Calculated properties

With DFT-PBEsol, we obtain for orthorhombic Ti3ZrO8 in #25 a D_calc of 4.652 g cm⁻³, a mean NN distance of 1.882 Å, a cell parameter a of 3.698 Å, a b-axis length of 6.305 Å, a cell length c of 5.554 Å and an average distance from the Ti site to its 4 nearest neighbors of 1.894 Å.

With DFT (LDA), we obtain for orthorhombic WAlN2 in #25 a D_calc of 10.57 g cm⁻³, a mean NN distance of 2.108 Å, a cell parameter a of 2.710 Å, a b-axis length of 2.811 Å, a cell length c of 4.921 Å and an average distance from the Al site to its 6 nearest neighbors of 2.110 Å.

Calculations on monoclinic SnCdO2 in #11 with PBE+D3(BJ) yield a D_calc of 6.380 g cm⁻³, a mean NN distance of 2.134 Å, a cell parameter a of 5.083 Å, a b-axis length of 3.514 Å, a cell length c of 7.791 Å and a conventional unit cell angle β of 100.2 degrees.

With DFT-PBEsol, we obtain for tetragonal La2NiHfO6 in #123 a D_calc of 8.084 g cm⁻³, a mean NN distance of 2.095 Å, a cell parameter a of 3.982 Å, a cell length c of 7.913 Å and an average distance from the Ni site to its 6 nearest neighbors of 1.969 Å.

Calculations on TiMo3Se8 in P-6m2 with rev-vdW-DF2 yield a D_calc of 6.439 g cm⁻³, a mean NN distance of 2.545 Å, a cell parameter a of 3.342 Å, a cell length c of 25.80 Å and an average distance from the Ti site to its 6 nearest neighbors of 2.540 Å.

Calculations on orthorhombic Al4N3P in #38 with DFT-PBEsol yield a D_calc of 2.974 g cm⁻³, a mean NN distance of 1.964 Å, a cell parameter a of 3.262 Å, a b-axis length of 6.651 Å, a cell length c of 9.312 Å and an average Al-site bond length (first coordination sphere) of 1.998 Å.

With PBE+D3(BJ), we obtain for 2H-TaS2 a D_calc of 7.161 g cm⁻³, a mean NN distance of 2.467 Å, a cell parameter a of 3.301 Å, a cell length c of 12.04 Å and an average distance from the S site to its 3 nearest neighbors of 2.467 Å. As measured, TaS2 (P63/mmc) has a density of 6.86 g/cm³ (hexagonal) and a = 3.31, c = 12.1 Å (2H, powder, X-ray diffraction).

With DFT-PBE, we obtain for CaZnF4 in P4/mmm a D_calc of 4.042 g cm⁻³, a mean NN distance of 2.268 Å, a cell parameter a of 3.739 Å, a cell length c of 5.332 Å and an average distance from the Zn site to its 8 nearest neighbors of 2.254 Å.

Calculations on rock-salt HfN in Fm-3m (-1% biaxial strain in the (001) plane) with DFT-PBEsol yield a D_calc of 14.36 g cm⁻³, a mean NN distance of 2.223 Å, a shortest N nearest-neighbour distance of 2.223 Å, a longest N–neighbour distance in the first coordination sphere of 2.253 Å and a perpendicular strain ε⊥ along the (001) normal of 0.335 %. Experiment gives unstrained HfN (fcc, Fm-3m) a density of 13.94 g/cm³.

Calculations on Cs2AgAlI6 in P4/mmm with DFT-PBE yield a D_calc of 4.644 g cm⁻³, a mean NN distance of 3.084 Å, a cell parameter a of 5.879 Å, a cell length c of 12.02 Å and an average distance from the Ag site to its 6 nearest neighbors of 3.072 Å.

With DFT-PBEsol, we obtain for orthorhombic HfMnGa2 in #65 a D_calc of 10.03 g cm⁻³, a mean NN distance of 2.666 Å, a cell parameter a of 5.520 Å, a b-axis length of 11.14 Å, a cell length c of 4.016 Å and an average distance from the Hf site to its 12 nearest neighbors of 2.829 Å.

With DFT-PBE, we obtain for monoclinic Mo3NbO8 in #10 a D_calc of 5.984 g cm⁻³, a mean NN distance of 2.018 Å, a cell parameter a of 4.721 Å, a b-axis length of 3.164 Å, a cell length c of 9.451 Å and a conventional unit cell angle β of 90.38 degrees.

Calculations on orthorhombic AuNi2Sn in #40 with DFT-PBEsol yield a D_calc of 12.43 g cm⁻³, a mean NN distance of 2.583 Å, a cell parameter a of 4.424 Å, a b-axis length of 9.738 Å, a cell length c of 5.373 Å and an average distance from the Ni site to its 12 nearest neighbors of 2.730 Å.

With DFT-PBE, we obtain for tetragonal NaBa2LaTi4O12 in #123 a D_calc of 5.475 g cm⁻³, a mean NN distance of 2.128 Å, a cell parameter a of 5.605 Å, a cell length c of 7.918 Å and an average Ba-site bond length (first coordination sphere) of 2.998 Å.

Calculations on orthorhombic In4P2BiSb in #25 with DFT-PBE yield a D_calc of 5.539 g cm⁻³, a mean NN distance of 2.719 Å, a cell parameter a of 4.479 Å, a b-axis length of 4.479 Å, a cell length c of 12.73 Å and an average distance from the Bi site to its 4 nearest neighbors of 2.896 Å.

Calculations on spinel ZnIn2O4 (-2% axial strain in the [110] direction) with DFT-PBEsol yield a D_calc of 6.739 g cm⁻³, a mean NN distance of 2.060 Å, a shortest O nearest-neighbour distance of 2.010 Å, a longest O–neighbour distance in the first coordination sphere of 2.190 Å and an avg. transverse strain εT of 0.638 %.

Calculations on orthorhombic Ge2BiSb3Se8 in #21 with DFT-PBE yield a D_calc of 5.926 g cm⁻³, a mean NN distance of 2.853 Å, a cell parameter a of 8.159 Å, a b-axis length of 11.38 Å, a cell length c of 8.159 Å and an average Se-site bond length (first coordination sphere) of 2.878 Å.

With DFT-PBEsol, we obtain for trigonal NbTa2 in #164 a D_calc of 14.29 g cm⁻³, a mean NN distance of 2.822 Å, a cell parameter a of 4.637 Å, a cell length c of 2.838 Å and an average distance from the Ta site to its 8 nearest neighbors of 2.847 Å.

With PBE+D3(BJ), we obtain for rhombohedral GeScSbSe4 in #160 a D_calc of 5.585 g cm⁻³, a mean NN distance of 2.672 Å, a cell parameter a of 3.864 Å, a cell length c of 38.31 Å and an average distance from the Sc site to its 3 nearest neighbors of 2.588 Å.

Calculations on cubic Ir2FeSn in #225 with DFT-PBEsol yield a D_calc of 15.47 g cm⁻³, a mean NN distance of 2.691 Å, a cell parameter a of 6.214 Å and an average distance from the Ir site to its 8 nearest neighbors of 2.691 Å.

With DFT-PBEsol, we obtain for monoclinic PdAu5Al6 in #12 a D_calc of 10.67 g cm⁻³, a mean NN distance of 2.608 Å, a cell parameter a of 10.24 Å, a b-axis length of 5.761 Å, a cell length c of 7.130 Å and a conventional unit cell angle β of 112.0 degrees.

Calculations on tetragonal Li2Hf2O5 in #123 with DFT-PBE yield a D_calc of 6.107 g cm⁻³, a mean NN distance of 2.150 Å, a cell parameter a of 3.947 Å, a cell length c of 7.871 Å and an average Li-site bond length (first coordination sphere) of 2.983 Å.

Calculations on tetragonal Pb2BiNbO6 in #123 with DFT-PBE yield a D_calc of 8.637 g cm⁻³, a mean NN distance of 2.250 Å, a cell parameter a of 4.281 Å, a cell length c of 8.521 Å and an average distance from the Pb site to its 12 nearest neighbors of 3.024 Å.

With DFT-PBE, we obtain for GaY5N6 in Cm a D_calc of 5.015 g cm⁻³, a mean NN distance of 2.200 Å, a cell parameter a of 12.12 Å, a b-axis length of 3.862 Å, a cell length c of 8.473 Å and a conventional unit cell angle β of 92.21 degrees.

Calculations on trigonal KErH2 in #164 with DFT-PBEsol yield a D_calc of 4.325 g cm⁻³, a mean NN distance of 2.548 Å, a cell parameter a of 3.584 Å, a cell length c of 7.192 Å and an average distance from the Er site to its 6 nearest neighbors of 2.280 Å.

Calculations on orthorhombic Cs2PbTe3 in #63 with DFT-PBEsol yield a D_calc of 5.330 g cm⁻³, a mean NN distance of 3.214 Å, a cell parameter a of 16.68 Å, a b-axis length of 10.69 Å, a cell length c of 5.982 Å and an average Te-site bond length (first coordination sphere) of 2.964 Å.

Calculations on 4H-ZnSe with DFT-PBEsol yield a D_calc of 5.338 g cm⁻³, a mean NN distance of 2.442 Å, a cell parameter a of 3.985 Å, a cell length c of 13.06 Å and an average distance from the Se site to its 4 nearest neighbors of 2.443 Å. Experiment gives ZnSe (cubic, F-43m) a density of 5.26 g/cm³.

With DFT-PBEsol, we obtain for cubic Ca3GeSe4 in #221 a D_calc of 4.309 g cm⁻³, a mean NN distance of 2.905 Å, a cell parameter a of 5.809 Å and an average distance from the Ca site to its 6 nearest neighbors of 2.905 Å.

With DFT (LDA), we obtain for cubic MgZnO2 in #227 a D_calc of 5.480 g cm⁻³, a mean NN distance of 2.087 Å and a cell parameter a of 8.387 Å.

With DFT-PBE, we obtain for hexagonal Ni2Cu3Ag3 in #187 a D_calc of 8.838 g cm⁻³, a mean NN distance of 2.475 Å, a cell parameter a of 4.219 Å, a cell length c of 7.698 Å and an average Ag-site bond length (first coordination sphere) of 2.699 Å.

Calculations on SnSi3 in C2/m with DFT-PBE yield a D_calc of 3.549 g cm⁻³, a mean NN distance of 2.442 Å, a cell parameter a of 15.23 Å, a b-axis length of 3.970 Å, a cell length c of 7.085 Å and a conventional unit cell angle β of 117.6 degrees.

With DFT-PBE, we obtain for trigonal CdHgAsCl in #156 a D_calc of 5.533 g cm⁻³, a mean NN distance of 2.638 Å, a cell parameter a of 4.546 Å, a cell length c of 7.100 Å and an average distance from the As site to its 4 nearest neighbors of 2.618 Å.